Calculated properties

With ωB97X-D3(BJ), we obtain for gaseous SeMe(NHtBu)⁺ (doublet, cation of: (tert-butylamido)(methyl)selenium) (remark: the ion is at best metastable) a Hirshfeld charge on Se of 0.43 e, a Hirshfeld charge of the methyl ligand of 0.17 e, a Hirshfeld partial charge on the NHC(CH3)3 group of 0.40 e, a Hirshfeld ρ_s(Se) of 0.50, a Hirshfeld spin population of the methyl group of 0.04 and a Hirshfeld α−β population summed over the NHtBu ligand of 0.46.
With ωB97X-D3(BJ), we obtain for gaseous SeH(hmds)⁻ (doublet, anion of: (bis(trimethylsilyl)amido)hydridoselenium) a Hirshfeld charge on Se of -0.24 e, a Hirshfeld charge on the terminal H atom bonded to the central Se of 0.01 e, a Hirshfeld charge on the bis(trimethylsilyl)amido ligand of -0.77 e, a Hirshfeld ρ_s(Se) of 0.58, a Hirshfeld atomic spin population of the lone hydrogen atom on the central selenium of 0.01 and a Hirshfeld spin population on the bis(trimethylsilyl)amido ligand of 0.41.